- Mo2 Nb1 S8 W1 (space group P-6m2), pressure: 1 GPa: PBE+D3(BJ) dilatation ΔV/V -1.790 %
- ordered Ga0.5Al0.5P (space group P-4m2), pressure: 4.5 GPa: r²SCAN dilatation ΔV/V -4.477 %
- ordered Sn3P0.5As1.5 (space group R-3m), pressure: 2 GPa: GGA-PBEsol dilatation ΔV/V -3.787 %
- Li1 Mg2 Mn3 O8 (space group R3m), pressure: 15 GPa: GGA-PBEsol dilatation ΔV/V -7.809 %
- ordered W0.75Mo0.25S2 (space group P-6m2), pressure: 6 GPa: PBE+D3(BJ) dilatation ΔV/V -7.633 %
- Hg1 Pb1 S2 (space group R-3m), pressure: 4 GPa: LDA dilatation ΔV/V -4.651 %
- Co1 Ru1 Si4 (space group R-3m), pressure: 2.5 GPa: GGA-PBEsol dilatation ΔV/V -1.292 %
- Al2 Bi1 La1 O6 (space group P42/mcm), pressure: 8 GPa: GGA-PBEsol dilatation ΔV/V -3.669 %
- Mn1 N2 Na4 S1 (space group P4/mmm), pressure: 1.5 GPa: r²SCAN dilatation ΔV/V -2.730 %
- Al2NP (space group P-6m2), at 6 GPa: PBE+D3(BJ) dilatation ΔV/V -7.571 %
- TeI2 (space group P42/mnm), at 0.5 GPa: PBE+D3(BJ) dilatation ΔV/V -4.294 %
- O5 V2 (space group I4/mmm), pressure: 12 GPa: GGA-PBEsol dilatation ΔV/V -7.823 %